DFT results

When a neutral Ba vacancy (site 1 of 2) in BaO2 in Cmce (24-atom cell) is calculated with HSE12s, the computed largest gap near EF is 2.902 eV, the computed highest occupied to lowest unoccupied eigenvalue gap is 1.246 eV, the total spin moment ms of the cell is 2 μB and the maximum atom-resolved spin moment is 0.390 μB. When Ca3MgTi4O12 in Pm is calculated with HSE06, the computed energy gap is 4.0 eV. When Hf5Bi4 in I4/m is calculated with PET-OMat-S (machine-learned potential), the bulk modulus K is 61 GPa. We ran PBEsol on Co substituting for Rh in RhPt2Zn in Cmmm (1 in 8) and found that its DOS within ~0.4 eV of EF is 0.770 states/eV per atom, its spin polarization near EF is -5.93 %, its total spin moment ms of the cell is 1.32 μB and its maximum atom-resolved spin moment is 1.586 μB. We ran PBEsol on a (100) film of Cu5Zn2Al (about 7 Å thick ({110} on the underlying tetragonal axes), with Sn for the outermost Al) (remark: doubtful) and found that its DOS within ~0.2 eV of EF is 0.333 states/eV per atom. When the manganese metal (0 0 1) surface in Cmcm (thickness t = 13.1 Å) is calculated with r2SCAN (remark: doubtful), the DOS within ~0.2 eV of EF is 1.285 states/eV per atom. We ran PBEsol on neutral V_Al in Mg6GaAl in P4/mmm (64-atom supercell, elemental reference states) and found that its ΔEf is 0.9 eV. We ran r2SCAN on Zn_Cd (site 5 of 6) in Cd6Se5Te in Pm (substitution level 1/12) and found that its computed largest gap near EF is 0.758 eV and its computed highest occupied to lowest unoccupied eigenvalue gap is 0.758 eV. We ran PBEsol on Ru7Rh2Ni in P3m1 and found that its C33 is 612.2 GPa, its C44 is 138.4 GPa and its νH is 0.273. We ran PBEsol on Li_Co in Heusler MnCo2Sn (6.25% Li doping) and found that its unit-cell parameter a is 5.904 Å, its average distance from the dopant site to its 8 nearest neighbors is 2.562 Å and its relative change in mean atomic volume is 0.205 %. We ran HSE06 on Co3Si7 in Im-3m and found that its formation energy is -0.2 eV/atom. We ran HSE06 on Zn_Ga in GaAl2BN4 in I-4 (substitution level 1/5) and found that its computed largest gap near EF is 3.866 eV, its computed highest occupied to lowest unoccupied eigenvalue gap is 0.000 eV, its total spin moment ms of the cell is 1 μB and its maximum atom-resolved spin moment is 0.126 μB. When the iron(II) pyrophosphate (0 1 0) surface in C2/m (thickness t = 8.0 Å) is calculated with HSE06 (remark: doubtful: the cells may differ in a second way, such as a distortion that only some of them made, so their differences needn't come from the stated change), the computed energy gap is 3.6 eV. We ran PBEsol+SOC on the CoAl5 (10-10) surface in P-3m1 (thickness t = 12.1 Å) and found that its computed energy gap is 0.0 eV. When a neutral Ba-on-In antisite in BaIn2S2Se2 in Cccm (28-atom cell) is calculated with optB88-vdW (remark: doubtful), the total spin moment ms of the cell is 0.010 μB and the maximum atom-resolved spin moment is 0.002 μB. We ran HSE06 on Nb_Ti in Hf2ZrTiO8 in P-42m (substitution level 1/4) and found that its computed largest gap near EF is 3.255 eV, its computed highest occupied to lowest unoccupied eigenvalue gap is 1.856 eV, its total spin moment ms of the cell is 1 μB and its maximum atom-resolved spin moment is 0.552 μB. We ran HSE06 on Ge_Al in CNAS (Ca3Al3Si2NbO14) (substitution level 1/6) and found that its computed largest gap near EF is 4.441 eV, its computed highest occupied to lowest unoccupied eigenvalue gap is 0.484 eV, its total spin moment ms of the cell is 1 μB and its maximum atom-resolved spin moment is 0.240 μB. We ran AM05 on neutral V_Ag in AgCu2 in I4/mmm (Cu-rich environment, 27 atoms per supercell) (remark: doubtful: it includes the strain energy of another functional's geometry) and found that its ΔEf is 1.3 eV. We ran BEEF-vdW on Ga3B15P16O2 in Cm (middle pair) and found that its DOS within ~0.4 eV of EF is 0.018 states/eV per atom. When the Pb2CdSeTe2 (1 1 0) surface in C2/m (thickness t = 8.3 Å) is calculated with PBEsol, the CBM depth below vacuum is 3.6 eV. When Te_P (site 5 of 5) in In5GaP5As in Cm (substitution level 1/15) is calculated with HSE06 (remark: doubtful), the substitution energy is 1.0 eV. We ran HSE06+D3(BJ) on neutral V_S (site 4 of 5) in TiPt4S10 in P-3m1 (45-atom supercell, elemental reference states) (remark: doubtful: it includes the strain energy of another functional's geometry) and found that its ΔEf is 2.6 eV. We ran HSE06 on Sb_Ge (site 2 of 3) in SnGe3Si10 in R3m (substitution level 1/9) (remark: doubtful: it includes the strain energy of another functional's geometry) and found that its substitution energy is 1.2 eV. We ran HSE06 on Ag_Pd in SrPdP in P2_13 (substitution level 1/8) and found that its DOS within ~0.4 eV of EF is 0.305 states/eV per atom. We ran PBEsol on neutral Au_Sn (site 2 of 5) in PdAu3Cu3Sn5 in Cm (36-atom simulation cell) and found that its DOS within ~0.4 eV of EF is 0.403 states/eV per atom. We ran HSE06 on the RuPtNi3Al5 (1 1 0) surface in P4mm (thickness t = 8.4 Å) (remark: doubtful: it includes the strain energy of another functional's geometry) and found that its specific surface energy is 1.8 J/m². When Ni_Ag in B11 TiAg (12.5% Ni doping) is calculated with r2SCAN+SOC, the DOS within ~0.4 eV of EF is 0.552 states/eV per atom. We ran LDA on ZrPdIn2 in Cmcm and found that its DOS within ~0.2 eV of EF is 0.604 states/eV per atom. We ran SevenNet-l3i5 (machine-learned potential) on LaAu2ZnAl2 in P-3m1 (remark: without LO-TO splitting) and found that its ω_max(Γ) is 231 cm^-1. When Ca substituting for Au in Nb3Au2 in I4/mmm (1 in 10) is calculated with r2SCAN+SOC, the DOS within ~0.4 eV of EF is 0.629 states/eV per atom. We ran LDA on Nb3Ni5Sb5 in C2 (remark: doubtful: it includes the strain energy of another functional's geometry) and found that its formation energy is -0.2 eV/atom. We ran SevenNet-l3i5 (machine-learned potential) on PdRh3Ni in Cm and found that its VRH shear modulus G is 78.16 GPa, its Young's modulus (Voigt–Reuss–Hill average) is 211.4 GPa, its highest Γ-point phonon frequency of the simulation cell is 203.6 cm^-1, its excess enthalpy over a mechanical mixture of I4/m Rh4Ni and I4/m Pd4Ni is 28.54 meV atom⁻¹, its νH is 0.353 and its vL (polycrystal) is 5.523 km/s.